Computed values

formula  case  functional  dTS(Al-I), breaking bond [Å]  magnitude of the TS imaginary frequency with the slab atoms held fixed [1/cm]  net QTAIM charge on the adsorbate in the transition state [e]  ZPE correction to Ea,fwd [eV]
Al(Me-amd)I2* → Al(Me-amd)I* + I* on the Al/Co-terminated CoAl(110) surface  Me-amd: N,N'-dimethylacetamidinate  rev-vdW-DF2  3.46  10  0.21  -0.01
reaction Al(Me-amd)I2* → Al(Me-amd)I* + I* on Al-terminated θ-CuAl2(001)  Me-amd: N,N'-dimethylacetamidinate  rev-vdW-DF2  4.11  12  -1.81  0.00
cleavage of iodine from surface-bound Al(C2H5)I2, with Al(C2H5)I and I both staying adsorbed, on Al3Ta(110) terminated by aluminum  -  rev-vdW-DF2  5.06  17  -0.94  -0.01
Al(C2H5)I(ads) → Al(C2H5)(ads) + I(ads) on Al3Sc(111) with mixed Al/Sc termination  -  rev-vdW-DF2  3.11  51  -0.48  -0.01